According to r2SCAN with HSE06 band edges, the O vacancy in Ca6SnO8 [Fm-3m] (crystallographic site 24e, x/a = 0.22, y/b = 0, z/c = 0) (remark: further charges may be stable) has a number of unpaired electrons per defect of charge +2 of 0.00, a number of unpaired electrons per defect of charge +1 of 1 and a number of unpaired electrons per defect of charge 0 of 0.00.
According to r2SCAN with HSE06 band edges, the O vacancy in BaSr2AlO4F [I4/mcm] has a number of unpaired electrons per defect of charge +2 of 0.00, a number of unpaired electrons per defect of charge +1 of 1, a number of unpaired electrons per defect of charge 0 of 0.00 and a number of unpaired electrons per defect of charge -1 of 1.
At the r2SCAN with HSE06 band edges level, a Cr atom occupying a Ga lattice site in Ga3Al2P3S3 [Pmm2] (2h site at (0.5, 0.17, 0.49)) shows a number of unpaired electrons per defect of charge +1 of 2, a number of unpaired electrons per defect of charge 0 of 3, a number of unpaired electrons per defect of charge -1 of 4 and a number of unpaired electrons per defect of charge -2 of 5.
According to r2SCAN with HSE06 band edges, a Co atom occupying a Mo lattice site in yttrium molybdate [P-421m] (crystallographic site 4e, x/a = 0.21, y/b = 0.71, z/c = 0.64) has a number of unpaired electrons per defect of charge +1 of 2, a number of unpaired electrons per defect of charge -1 of 4, a number of unpaired electrons per defect of charge -2 of 5 and a number of unpaired electrons per defect of charge -3 of 4.
At the r2SCAN+rVV10 with HSE06 band edges level, Na vacancy in Cs2NaErCl6 [Fm-3m] (remark: further charges may be stable) shows a number of unpaired electrons per defect of charge +1 of 0.00, a number of unpaired electrons per defect of charge 0 of 1 and a number of unpaired electrons per defect of charge -1 of 0.00.
According to r2SCAN+rVV10 with HSE06 band edges, a Sb atom occupying a Te lattice site in KNaTe [Pnma] has a number of unpaired electrons per defect of charge +1 of 2, a number of unpaired electrons per defect of charge 0 of 1 and a number of unpaired electrons per defect of charge -1 of 0.00.
At the r2SCAN with HSE06 band edges level, a H interstitial in beta-potassium borohydride shows a number of unpaired electrons per defect of charge +1 of 0.00, a number of unpaired electrons per defect of charge 0 of 1 and a number of unpaired electrons per defect of charge -1 of 0.00.
According to r2SCAN with HSE06 band edges, the Zn vacancy in ordered ZnSe0.75S0.25 [P-43m] (remark: further charges may be stable) has a number of unpaired electrons per defect of charge -1 of 1 and a number of unpaired electrons per defect of charge -2 of 0.00.
According to r2SCAN+rVV10 with HSE06 band edges, Te on Cd's site in Mg2CdTe3 [Cc] has a number of unpaired electrons per defect of charge +2 of 0.00, a number of unpaired electrons per defect of charge +1 of 1, a number of unpaired electrons per defect of charge 0 of 0.00, a number of unpaired electrons per defect of charge -1 of 1 and a number of unpaired electrons per defect of charge -2 of 0.00.
According to r2SCAN with HSE06 band edges, interstitial H in K2UO4 [I4/mmm] has a number of unpaired electrons per defect of charge +1 of 0.00 and a number of unpaired electrons per defect of charge 0 of 1.
At the r2SCAN with HSE06 band edges level, a Si atom occupying a Ga lattice site in CuZn2GaS4 [I-42m] shows a number of unpaired electrons per defect of charge +1 of 0.00, a number of unpaired electrons per defect of charge 0 of 1 and a number of unpaired electrons per defect of charge -1 of 0.00.
At the r2SCAN with HSE06 band edges level, a Cl atom occupying an O lattice site in La2Pd2O5 [P42/m] (Wyck. 8k, x/a = 0.2, y/b = 0.59, z/c = 0.24) shows a number of unpaired electrons per defect of charge +1 of 0.00, a number of unpaired electrons per defect of charge 0 of 1 and a number of unpaired electrons per defect of charge -1 of 2.
At the r2SCAN with HSE06 band edges level, a F atom occupying an O lattice site in Ti3Sn7O20 [Cmmm] (crystallographic site 8o, (x, y, z) = (0.2, 0, 0.3)) (remark: further charges may be stable) shows a number of unpaired electrons per defect of charge +1 of 0.00 and a number of unpaired electrons per defect of charge 0 of 1.
According to r2SCAN with HSE06 band edges, an O interstitial in delafossite silver indium oxide (remark: further charges may be stable) has a number of unpaired electrons per defect of charge +1 of 1 and a number of unpaired electrons per defect of charge 0 of 2.
At the r2SCAN with HSE06 band edges level, a H interstitial defect in Ba2Bi2O5 [P21/c] shows a number of unpaired electrons per defect of charge +1 of 0.00, a number of unpaired electrons per defect of charge 0 of 1 and a number of unpaired electrons per defect of charge -1 of 0.00.
According to r2SCAN with HSE06 band edges, a Cl interstitial in LiCl·H2O [Cmcm] has a number of unpaired electrons per defect of charge +1 of 0.00, a number of unpaired electrons per defect of charge 0 of 1 and a number of unpaired electrons per defect of charge -1 of 0.00.